Calculated properties

[r2SCAN] Mg3Ag6Al2 in P-1: average Bader volume per Mg atom = 6.4 Å^3, average Bader volume per Ag atom = 23.9 Å^3, average Bader volume per Al atom = 16.2 Å^3
[r2SCAN+rVV10] K3MoOS4H in #31: average Bader volume per K atom = 20.8 Å^3, average Bader volume per Mo atom = 13.6 Å^3, average Bader volume per O atom = 16.6 Å^3, average Bader volume per H atom = 6.3 Å^3, average Bader volume per S atom = 35.6 Å^3
[r2SCAN] Sr2PtAuIn4 in Amm2: average Bader volume per Sr atom = 19.8 Å^3, average Bader volume per Pt atom = 28.4 Å^3, average Bader volume per Au atom = 28.6 Å^3, average Bader volume per In atom = 26.2 Å^3
[r2SCAN] La2Fe3Al9 in C2/c: average Bader volume per La atom = 21.7 Å^3, average Bader volume per Fe atom = 21.8 Å^3, average Bader volume per Al atom = 15.1 Å^3
[r2SCAN] skutterudite Os4NdSb12: average Bader volume per Nd atom = 22.2 Å^3, average Bader volume per Os atom = 21.7 Å^3, average Bader volume per Sb atom = 25.1 Å^3
[r2SCAN+rVV10] AgPbPuSe3 in P21/m: average Bader volume per Ag atom = 18.9 Å^3, average Bader volume per Pb atom = 25.4 Å^3, average Bader volume per Pu atom = 21.1 Å^3, average Bader volume per Se atom = 31.2 Å^3
[r2SCAN] HgCd2F6 in P42/mnm: average Bader volume per Hg atom = 18.7 Å^3, average Bader volume per Cd atom = 14.7 Å^3, average Bader volume per F atom = 15.6 Å^3
[r2SCAN] double perovskite calcium magnesium tungstate: average Bader volume per Ca atom = 11.4 Å^3, average Bader volume per Mg atom = 4.5 Å^3, average Bader volume per W atom = 8.4 Å^3, average Bader volume per O atom = 13.3 Å^3
[r2SCAN] Ba2CuAg in Pmc21: average Bader volume per Ba atom = 34.1 Å^3, average Bader volume per Cu atom = 32.0 Å^3, average Bader volume per Ag atom = 36.3 Å^3
[r2SCAN+rVV10] Cs8As2Te in #71: average Bader volume per Cs atom = 39.7 Å^3, average Bader volume per As atom = 54.8 Å^3, average Bader volume per Te atom = 60.8 Å^3
[r2SCAN] CoTa5 in #65: average Bader volume per Ta atom = 17.1 Å^3, average Bader volume per Co atom = 15.5 Å^3
[r2SCAN+rVV10] YLiKCl5 in #15: average Bader volume per K atom = 22.5 Å^3, average Bader volume per Li atom = 3.7 Å^3, average Bader volume per Y atom = 13.9 Å^3, average Bader volume per Cl atom = 36.1 Å^3